Computed values

The P_S defect (site 1 of 8) in Hf₂ZrNbS₈ [P3m1] (1 out of 24) was studied in rVV10, where its density of states N(E) averaged over approximately EF ± 0.4 eV equals 0.314 states/eV per atom.
Within rVV10, the Hg_Ga defect in TiCoPdGa [F-43m] (1 out of 8) (remark: doubtful: the cells may be in different spin or electronic states, so their differences needn't come from the stated change) is found to have a net μ_spin per cell of 5.85 μ_B.
Within MACE-MPA-0 (machine-learned potential), the neutral Va_O defect (site 1 of 2) in CdO [P6₃mc] (32-atom cell, O-rich growth conditions) is found to have an E_f of 2.73 eV.
Hg substituting for Al (5-fold site) in CaPt4Al6 [P-6m2] (1 in 18) was studied in DFT-PBEsol, where its ΔE_sub equals 1.69 eV.
P substituting for N in Hf4BN2 [Cmcm] (1 in 12) was studied in DFT (LDA) (remark: doubtful: it includes the strain energy of another functional's geometry), where its ΔE_sub equals 3.38 eV.
Within r²SCAN+SOC, the (11-20) surface of SrAu6Si [R-3m] (10.1 Å film) is found to have a calculated bandgap of 0.00 eV.
a (110)-oriented SrPt₂In₃ surface [Cmcm] (6.7 Å thick film) was studied in r²SCAN+SOC (remark: doubtful), where its density of states N(E) averaged over approximately EF ± 0.2 eV equals 0.479 states/eV per atom.
RhNi₃Ag₂ [P1] was studied in DFT-r2SCAN (remark: doubtful: the cells may differ in a second way, such as a distortion that only some of them made, so their differences needn't come from the stated change), where its density of states N(E) averaged over approximately EF ± 0.4 eV equals 0.916 states/eV per atom, its spin polarisation near the Fermi level equals -55.39 % and its largest local spin magnetic moment μ_spin equals 0.816 μ_B.
The Zn_In defect in Fr₂ScInBr₆ [Fm-3m] (1 out of 4) was studied in DD-RSH-CAM, where its net μ_spin per cell equals 1 μ_B and its largest local spin magnetic moment μ_spin equals 0.402 μ_B.
Within DFT-r2SCAN, the P_O defect in Y₃O [R-3c] (1 out of 8) is found to have a lattice constant a of 6.255 Å, a cell parameter along the c axis of 17.12 Å, an average distance from the dopant site to its 6 nearest neighbors of 2.699 Å and a change in average atomic volume of 3.598 %.
Within WC, Ga₄Al₂PSb₃As₂ [P1] (remark: doubtful: it includes the strain energy of another functional's geometry) is found to have a ΔEf of -0.21 eV atom⁻¹.
RhPd₂ [I4/mmm] was studied in PBEsol+DMFT, where its maximum PM-phase persistent d-shell moment equals 0.414 μ_B and its largest instantaneous d-shell moment m_inst equals 1.338 μ_B.
Within DFT-r2SCAN, Ag substituting for Mn (12-fold site) in antiperovskite Mn4N [Pm-3m] (1 in 32) is found to have a lattice constant a of 3.985 Å, an average distance from the dopant site to its 12 nearest neighbors of 2.824 Å and a change in average atomic volume of 0.231 %.
Within HISS, a (10-11)-oriented Ag₃Ga₂ surface [R-3] (12.0 Å thick film) (remark: doubtful: it includes the strain energy of another functional's geometry) is found to have a surface energy per unit area of 0.50 J/m2.
Within HSE06+D3, MgPb₂I₆ [C2/m] is found to have a lattice constant a of 16.50 Å, a lattice constant b of 4.425 Å, a cell parameter along the c axis of 10.59 Å, a density of 5.312 g cm⁻³, a mean distance to the closest neighbouring atom of 3.058 Å and an angle β between the conventional lattice vectors a and c of 104.1 deg.
TaNb₄Ti₂C₇ [R-3m] was studied in MACE-MPA-0 (machine-learned potential), where its Hill-averaged shear modulus GH equals 189.7 GPa, its isotropic Young's modulus in the Voigt–Reuss–Hill (VRH) scheme equals 473.5 GPa, its second-order elastic constant C11 equals 554.5 GPa, its second-order elastic constant C12 equals 177.3 GPa, its second-order elastic constant C13 equals 208.4 GPa and its second-order elastic constant C33 equals 524.7 GPa.
ordered Hf₀.₅Zr₁.₅Pd [P4mm] was studied in MS-PBEl, where its density of states N(E) averaged over approximately EF ± 0.2 eV equals 0.680 states/eV per atom.
a (110)-oriented AuZn₂Ga surface [P4/mmm] (12.3 Å thick film) was studied in DFT (LDA), where its density of states N(E) averaged over approximately EF ± 0.2 eV equals 0.264 states/eV per atom.
Within DFT-r2SCAN, the neutral Va_Hg defect in a sheet of HgSe (supercell of 32 atoms) is found to have a conduction band minimum below the vacuum level of 4.01 eV.
Within PBEsol+SOC, the (100) surface of UMn4P2 [P42/mnm] (3.5 Å film) (remark: doubtful) is found to have a density of states N(E) averaged over approximately EF ± 0.2 eV of 1.506 states/eV per atom, a largest local spin magnetic moment μ_spin of 2.939 μ_B and a maximum absolute site-resolved orbital moment m_orb of 1.413 μ_B.
Within HSE06+D3(BJ), SbVS₄ [C2/m] is found to have a calculated bandgap of 0.00 eV.
Within HLE17, Pd6CuGa [P4/mmm] is found to have a density of states N(E) averaged over approximately EF ± 0.4 eV of 0.738 states/eV per atom.
Within vdW-DF2, CuAgGa₄As₂Te₄ [C222] is found to have a mixing enthalpy with respect to I-4m2 CuGa₂AsTe₂ and I-4m2 AgGa₂AsTe₂ of 4.983 meV per atom.
a (10-10)-oriented Y₂MnGa₃ surface [P6₃/mmc] (14.3 Å thick film) was studied in DFT-HSE06 (remark: doubtful: it includes the strain energy of another functional's geometry), where its surface energy per unit area equals 1.12 J/m2.